| formula | case | functional | remark | quadrupole coupling C_Q of ¹⁷O [MHz] |
|---|---|---|---|---|
| amorphous InGaZnO₄ | O atom (bonded to 2 In and 2 Ga; 4.00 Å from the defect) at interstitial H (charge +1; as a hydroxyl; nearest metals Ga at 2.5 Å, In at 2.6 Å, In at 2.7 Å, In at 2.9 Å and Ga at 2.9 Å) | HSE06 on r²SCAN geometries | such values missed their lab check; a learned potential made the glass; includes a lasting rearrangement of the glass | -1.74 |